Computed values

Within Boltzmann equation in r²SCAN, BeAlSiO$_{3}$N [No. 11] (temperature: 300, grain: 20) is found to have an average lattice thermal conductivity at 300 K from the Boltzmann transport equation with r2SCAN of 78.33 W/(m K), a minimum over directions of the lattice thermal conductivity κ$_{l}$ at 300 K from r2SCAN Boltzmann transport of 53.44 W/(m K), a κ$_{ph}$ anisotropy ratio (max/min, 300 K, r2SCAN-BTE) of 2.33, a mean ratio of phonon line width to phonon frequency at 300 K (DFT-BTE, r2SCAN) of 0.36 %, a fractional contribution of intermode tunnelling to κ$_{ph}$ at T = 300 K from the phonon Boltzmann equation in r2SCAN of 0.31 % and an average lattice thermal conductivity at 300 K for a grain size of 20 nm (r2SCAN) of 17.5 W/(m K).
Within Boltzmann equation in r²SCAN, ZrSn$_{3}$O$_{8}$ [No. 10] (temperature: 300) is found to have an average lattice thermal conductivity at 300 K from the Boltzmann transport equation with r2SCAN of 30.55 W/(m K), a minimum over directions of the lattice thermal conductivity κ$_{l}$ at 300 K from r2SCAN Boltzmann transport of 24.68 W/(m K), a κ$_{ph}$ anisotropy ratio (max/min, 300 K, r2SCAN-BTE) of 1.61, a mean ratio of phonon line width to phonon frequency at 300 K (DFT-BTE, r2SCAN) of 1.00 % and a fractional contribution of intermode tunnelling to κ$_{ph}$ at T = 300 K from the phonon Boltzmann equation in r2SCAN of 2.00 %.